{"formula": "Ti₂AlN", "sg": "P6₃/mmc", "case": "vacancy-assisted Mn migration, on Al's site, paired with a vacancy of Al", "xc": "RPBE on r2SCAN geometries", "transition-state manganese magnetic moment [Bohr magnetons]": 3.38}